First-principles data

Formula	Symmetry	Case	measured	Method	Remark	Electron affinity (EA) [eV]
PbS (lead(II) sulfide)	-	(001)-oriented film, approximately 15 Å thick, with Sn on the outermost Pb sites	-	DFT-LDA	-	4.27
GeSb2SeTe3	R3m, rhombohedral	nanosheet, 1-layer	-	HSE06 hybrid DFT	doubtful	4.80
Ga2AlP3	Imm2	(010) surface, 11.7 Å film	-	PBE+D3(BJ)	-	4.32
AgCu3O2 (silver copper oxide)	R-3m, rhombohedral	(0001) face, 9.2 Å thick layer	-	HSE06 hybrid DFT	-	4.09
NaLaTe2 (sodium lanthanum telluride)	R-3m, rhombohedral	(10-10) face, 6.6 Å thick layer	-	DFT (PBEsol)	-	3.08
Sb4SSe5	-	neutral Se vacancy defect (site 2 of 3) in a sheet, 20-atom simulation cell	-	HSE06 hybrid DFT	-	4.46
B2 rubidium iodide	-	(1 1 0) face, 18.5 Å thick layer	RbI (Fm-3m): electron affinity = 1.2 eV	r2SCAN+D4	-	1.19
Mo3Te4Se2	-	nanosheet	-	PBE0@PBE	-	3.12